Computed values

crystal & symmetry & method & volume [Å3/atom] \\
\hline
C2 Ta1 Ti1 & P4/mmm & DFT (r2SCAN) & 10.7 \\
Ca1 O3 Rh1 & Cmcm & DFT (r2SCAN) & 11.1 \\